With r2SCAN+D4, we obtain for InAlAsSb (P3m1) (remark: without LO-TO splitting) a highest phonon wavenumber at q = 0 (without LO–TO splitting) of 349 cm^-1.
With PBE, we obtain for AgAl (P6̄m2) ((0001) in-plane biaxial strain of +1.6%) (remark: without LO-TO splitting) a highest phonon wavenumber at q = 0 (without LO–TO splitting) of 246 cm^-1.